Calculated properties

Task: estimate the r2SCAN meta-GGA result for interstitial O at the Σ3 (112)[1-10] symmetric tilt grain boundary in rock-salt TiN (most stable site, one solute atom per 0.88 nm²).
Answer: smallest O-Ti spacing around the O solute 1.94 Å, smallest O-N spacing around the O solute 2.55 Å, net atomic charge of the O solute (Bader) -1.26 e and V_Voronoi of the O solute 9.1 Å3